Computed values

Nb4Pt5Ge5 [I-4] by HSE06 => calculated least direct gap 1.67 eV, calculated band gap with spin-orbit coupling 1.39 eV, calculated least direct gap with spin-orbit coupling 1.59 eV
rhombohedral La4Zn3In [R-3m, #166] by r2SCAN => electrons per atom (filled shells, La 5d) 2.5, band centre from the Fermi level (filled shells, La 5d) -1.58 eV, electrons per atom (filled shells, La 4f) 0.1, band centre from the Fermi level (filled shells, La 4f) -0.94 eV, electrons per atom (filled shells, Zn 3d) 9.9, band centre from the Fermi level (filled shells, Zn 3d) -7.18 eV
orthorhombic Ba2Zr2O5 [Imma, #74] by r2SCAN => formation energy -3.23 eV per atom
tetragonal Fr2PbBr2Cl2 [I4/mmm, #139] by r2SCAN shifted to the HSE06 gap + SOC => refractive index at 589 nm (across c) 2.05, refractive index at 589 nm (along c) 1.99
monoclinic TlCrS2 [P21/m, #11] by r2SCAN => electron mass (at 16° from [10−1]) 0.31 m_e, electron mass (along b) 0.44 m_e, electron mass (along [101]) 0.70 m_e
trigonal NaTlNiF6 [P-31c, #163] by HSE06 => calculated band gap 3.75 eV
monoclinic Mg3Au7 [C2/m, #12] by r2SCAN => reflectance (450 nm) 66 %, reflectance (550 nm) 73 %, reflectance (633 nm) 78 %, reflectance (650 nm) 78 %
Rb3HSe [Pm-3m] by HSE06 => calculated least direct gap 3.41 eV, calculated band gap with spin-orbit coupling 3.31 eV
hexagonal CaGaSi [P-6m2, #187] by r2SCAN (remark: metallic, and in good metals electrons carry most of the heat) => bulk over shear modulus 1.39, longitudinal sound speed 5.92 km/s, transverse sound speed 3.59 km/s, mean sound speed 3.97 km/s, Debye temperature 425 K, minimum lattice thermal conductivity 0.95 W/(m K)
trigonal ZnCrTeO6 [P-31c, #163] by r2SCAN => magnetisation 0.24 T
Ca5SnTe6 [C2/m] by r2SCAN+rVV10 => electron density of states mass 0.95 m_e, effective density of conduction states at 300 K 2.3e+19 per cm³, distance to the next conduction band 0.47 eV, hole mass 1.5 m_e, hole density of states mass 2.3 m_e, effective density of valence states at 300 K 8.6e+19 per cm³
hexagonal TmHBrCl [P63mc, #186] by HSE06 (remark: 4f levels left out) => calculated least direct gap 5.07 eV